(2×2)-O_hcp/Ru(0001) at θ_O = 0.25, surface Ru atom (bonded to 9 Ru, and to S of the adsorbate; 1.2 Å below the adsorbate-free surface's top heavy atom) beside intact adsorbed H2S, 0.99 nm⁻² coverage by r²SCAN ΔSCF on r²SCAN+rVV10 geometries -> Ru 3d5/2 XPS peak position on a Fermi-referenced binding-energy scale calibrated with one measured line 279.64 eV, Ru 3d5/2 binding energy shift relative to the substrate peak -0.35 eV, initial-state Ru 3d5/2 chemical shift referenced to the substrate signal -0.37 eV, final-state relaxation term in BE(Ru 3d5/2) − BE(substrate Ru 3d5/2) 0.02 eV